DFT results

Al(CH3CH(CH2)CH3)2Cp adsorbed on Al/Cu-terminated θ-CuAl2(101)
functional: rev-vdW-DF2
shortest interfacial Al–Cu bond, adsorbate Al to surface Cu: 2.56 Å
nearest-neighbor distance from adsorbate Al to surface Al: 2.92 Å
shortest interfacial C–Al bond, adsorbate C to surface Al: 2.25 Å
maximum Al–C bond distance in the adsorbate: 2.35 Å
longest intra-adsorbate C-C bond length: 1.54 Å